PET-OMAD-S (machine-learned potential) run on tetragonal NbPt (No. 123) finished: V/N = 15.8 Å³/atom
vdW-DF-cx run on triclinic Cu2TlAlS3Se (No. 1) finished: V/N = 21.4 Å³/atom
DFT-r2SCAN run on rhombohedral ZrNb5N6 (No. 155) finished: V/N = 11.1 Å³/atom
PET-MAD-S 1.6 (machine-learned potential) run on tetragonal Rb2CsIrCl6 (No. 87) finished: V/N = 32.4 Å³/atom
DFT (LDA) run on tetragonal Zn5SSe4 (No. 119) finished: V/N = 21.2 Å³/atom
WC run on cubic Y3SnC (No. 221) finished: V/N = 22.7 Å³/atom
TPSS run on hexagonal PdAg (No. 187) finished: V/N = 15.9 Å³/atom
DFT-PBEsol run on tetragonal Ni7PdSi4 (No. 121) finished: V/N = 12.5 Å³/atom